DFT results

Crystal	Symmetry	System	Theory	Remark	Work function [eV]	expt.
Ti	P6/mmm	(11-20) surface, 4.5 Å film	PBEsol	-	3.99	Ti (hcp, P63/mmc): work function 4.33 eV
(100) FeB-type hafnium monosilicide surface	-	6.8 Å film	LDA	-	3.17	-
GeSb2Se4	R3m	nanosheet, 2 layers	rev-vdW-DF2	doubtful	4.66	-
HfTi2	-	slab model of the (100) surface, about 7 Å thick ({111} on the underlying cubic axes)	PBEsol	-	4.57	-
(110) V5S4 surface	I4/m	12.5 Å film	AM05	-	3.46	-
(10-10) hafnium mononitride surface	P63/mmc	8.2 Å film	PBEsol	-	3.79	HfN (Fm-3m): work function 3.7 eV
(11-20) Cr2SbTe surface	P-6m2	4.0 Å film	PBEsol	-	4.56	-
chromium metal	-	slab model of the (001) surface, about 10 Å thick, with Fe for the outermost Cr	r2SCAN	doubtful	4.13	-
(100) FeBiI surface	Pmn21	5.6 Å film	PBE	doubtful	4.17	-
(001) W2Mo5 surface	C2/m	10.3 Å film	PBEsol	-	4.04	-
(11-20) WC-type niobium mononitride surface	P-6m2	8.8 Å film	rev-vdW-DF2	-	4.34	NbN (phase not stated): work function 3.92 eV
(110) CuAu-type NaBi surface	-	14.4 Å film	PBEsol	-	3.14	-
(100) ordered Zr0.5Ti0.5N surface	C2/m	13.3 Å film	PBE	-	2.56	-
(001) Zr2TaC3 surface	I4/mmm	13.8 Å film	PBE	-	3.40	-
(001) thorium monoantimonide surface	Fm-3m	18.9 Å film	r2SCAN+rVV10	-	3.47	-
(001) rock-salt zirconium mononitride surface	-	20.4 Å film	PBEsol	-	2.31	ZrN (Fm-3m): work function 3.9 eV